Simulation summary

hexagonal AlB2 (P6/mmm, #191), +1% [1-100] uniaxial strain by PET-OMat-S (machine-learned potential) -> strain-induced change in total energy 1.368 meV per atom, stress along the uniaxial loading direction (positive for tension) 5.089 GPa
trigonal ordered GaP0.5As0.375Sb0.125 (P3m1, #156), -1% [11-20] uniaxial strain by PET-OMAD-S (machine-learned potential) -> strain-induced change in total energy 0.694 meV per atom, stress along the uniaxial loading direction (positive for tension) -1.005 GPa
HfTi4N5 (I4/mmm), +2.25% uniaxial strain along [110] by PET-MAD-S 1.6 (machine-learned potential) -> strain-induced change in total energy 7.425 meV per atom, stress along the uniaxial loading direction (positive for tension) 10.18 GPa
orthorhombic Fe2NiB (Pnma, #62), shear strain of +4.5% between the [001] and [100] directions by PET-OMat-S (machine-learned potential) -> strain-induced change in total energy 5.877 meV per atom, shear component of the stress tensor 4.297 GPa
wurtzite InAs (P63mc, #186), +1.6% (10-10) biaxial strain by MACE-MPA-0 (machine-learned potential) -> strain-induced change in total energy 4.247 meV per atom, average in-plane stress (σ_xx + σ_yy)/2 (tensile > 0) 1.417 GPa
Ca2Au2Cu3 (C2/m), -2.4% uniaxial strain along [001] by SevenNet-0 (machine-learned potential) -> strain-induced change in total energy 2.123 meV per atom, stress along the uniaxial loading direction (positive for tension) -1.463 GPa
hexagonal Ru2B3 (P63/mmc, #194), +2% (11-20) biaxial strain by PET-MAD-S 1.6 (machine-learned potential) -> strain-induced change in total energy 14.77 meV per atom, average in-plane stress (σ_xx + σ_yy)/2 (tensile > 0) 12.46 GPa
orthorhombic CaZrO3 (Pnma), +2.4% biaxial strain in the (010) plane, other dimensions held by SevenNet-l3i5+D3(BJ) (machine-learned potential) -> strain-induced change in total energy 17.33 meV per atom, average in-plane stress (σ_xx + σ_yy)/2 (tensile > 0) 8.408 GPa
rhombohedral Pb3CdTe4 (R-3m, #166), +2.4% biaxial strain parallel to (0001), zero out-of-plane strain by PET-MAD-S 1.6 (machine-learned potential) -> strain-induced change in total energy 10.16 meV per atom, average in-plane stress (σ_xx + σ_yy)/2 (tensile > 0) 1.941 GPa
tetragonal ordered Ta4CoAl0.5Ga0.5 (P422, #89), -3% biaxial strain parallel to (001), zero out-of-plane strain by PET-OMat-S (machine-learned potential) -> strain-induced change in total energy 44.38 meV per atom, average in-plane stress (σ_xx + σ_yy)/2 (tensile > 0) -15.52 GPa
15R-ZnS (R3m), +3% biaxial strain in the (0001) plane by Stillinger-Weber (force field) -> strain-induced change in total energy 10.57 meV per atom, average in-plane stress (σ_xx + σ_yy)/2 (tensile > 0) 3.067 GPa
MnSn2 (I4/mcm), +1.2% biaxial strain in the (110) plane by PET-OMat-S (machine-learned potential) -> strain-induced change in total energy 3.206 meV per atom, average in-plane stress (σ_xx + σ_yy)/2 (tensile > 0) 2.121 GPa
ε-Ti2N, +1.2% (100) biaxial strain by PET-OMAD-S (machine-learned potential) -> strain-induced change in total energy 0.153 meV per atom, average in-plane stress (σ_xx + σ_yy)/2 (tensile > 0) 4.445 GPa
tetragonal Cr2Rh3 (I4/mmm, #139), shear strain of +2.25% between the [110] and [001] directions by MACE-MPA-0 (machine-learned potential) -> strain-induced change in total energy 2.852 meV per atom, shear component of the stress tensor 3.019 GPa
orthorhombic ordered NbSn1.5Ge0.5 (Fdd2, #43), +2.4% strain along the [001] axis, no transverse cell relaxation by PET-MAD-S 1.6 (machine-learned potential) -> strain-induced change in total energy 5.535 meV per atom, stress along the uniaxial loading direction (positive for tension) 3.577 GPa
rhombohedral In2Ga5P6Sb (R3m, #160), +1.5% (0001) biaxial strain by r²SCAN -> strain-induced change in total energy 4.917 meV per atom, average in-plane stress (σ_xx + σ_yy)/2 (tensile > 0) 2.332 GPa
trigonal GaBP2 (P3m1, #156), +1.6% (11-20) biaxial strain by r²SCAN -> strain-induced change in total energy 7.231 meV per atom, average in-plane stress (σ_xx + σ_yy)/2 (tensile > 0) 4.481 GPa
tetragonal SrCu2O2 (I41/amd, #141), +1.5% biaxial strain parallel to (110), zero out-of-plane strain by rigid-ion Morse (force field) (remark: doubtful: it relaxed to a cell whose proportions differ from the given one's by over 8%) -> strain-induced change in total energy 3.329 meV per atom, average in-plane stress (σ_xx + σ_yy)/2 (tensile > 0) 2.477 GPa
monoclinic Ag2HgSnSTe3 (Cm, #8), -1.6% (010) biaxial strain by GGA-PBEsol -> strain-induced change in total energy 3.163 meV per atom, average in-plane stress (σ_xx + σ_yy)/2 (tensile > 0) -1.028 GPa
rhombohedral CSi5 (R32, #155), -1% (0001) biaxial strain by r²SCAN -> strain-induced change in total energy 3.294 meV per atom, average in-plane stress (σ_xx + σ_yy)/2 (tensile > 0) -3.240 GPa
trigonal NbGeC2 (P3m1, #156), -1% (0001) biaxial strain by MACE-MPA-0 (machine-learned potential) -> strain-induced change in total energy 2.497 meV per atom, average in-plane stress (σ_xx + σ_yy)/2 (tensile > 0) -3.104 GPa
orthorhombic Tl2PdF3Br (Amm2, #38), shear strain of +6.75% between the [001] and [100] directions by vdW-DF-cx -> strain-induced change in total energy 2.889 meV per atom, shear component of the stress tensor 0.617 GPa
trigonal Ca2AsI (P3m1, #156), shear strain of +3.38% between the [0001] and [1-100] directions by GGA-PBEsol -> strain-induced change in total energy -0.228 meV per atom, shear component of the stress tensor -0.053 GPa
WS3 (Pm-3m), -0.5% uniaxial strain along [111] by GGA-PBEsol (remark: doubtful: the k-mesh, or the interpolation on it, may be too coarse) -> strain-induced change in total energy 0.157 meV per atom, stress along the uniaxial loading direction (positive for tension) -0.342 GPa
monoclinic In4Ga2AlAs7 (C2, #5), +1.6% (001) biaxial strain by GGA-PBEsol -> strain-induced change in total energy 3.896 meV per atom, average in-plane stress (σ_xx + σ_yy)/2 (tensile > 0) 1.571 GPa
rhombohedral B5PAs3Sb (R3m, #160), -1% (0001) biaxial strain by GGA-PBEsol -> strain-induced change in total energy 3.200 meV per atom, average in-plane stress (σ_xx + σ_yy)/2 (tensile > 0) -3.645 GPa
rhombohedral Pd2NiSn4 (R-3m, #166), +4.5% [1-100] uniaxial strain by PET-OMat-S (machine-learned potential) -> strain-induced change in total energy 5.642 meV per atom, stress along the uniaxial loading direction (positive for tension) 2.017 GPa
HfSi5N8 (I-4), +3% biaxial strain in the (001) plane, other dimensions held by GFN1-xTB (tight binding) -> strain-induced change in total energy 24.62 meV per atom, average in-plane stress (σ_xx + σ_yy)/2 (tensile > 0) 11.20 GPa
Mg2PbCl6 (P-31m), -1.5% biaxial strain in the (0001) plane by GGA-PBEsol -> strain-induced change in total energy 2.242 meV per atom, average in-plane stress (σ_xx + σ_yy)/2 (tensile > 0) -0.920 GPa
monoclinic Y2In4O9 (Cm, #8), +2% biaxial strain parallel to (001), zero out-of-plane strain by PET-MAD-S 1.6 (machine-learned potential) -> strain-induced change in total energy 11.36 meV per atom, average in-plane stress (σ_xx + σ_yy)/2 (tensile > 0) 6.775 GPa
NiCu2Sn4 (R-3m), -4.5% biaxial strain in the (0001) plane by MACE-MPA-0 (machine-learned potential) -> strain-induced change in total energy 26.65 meV per atom, average in-plane stress (σ_xx + σ_yy)/2 (tensile > 0) -4.208 GPa
Ba2ZnSeO6 (Fm-3m), +2.4% uniaxial strain along [001], other dimensions held by GGA-PBEsol -> strain-induced change in total energy 2.831 meV per atom, stress along the uniaxial loading direction (positive for tension) 3.288 GPa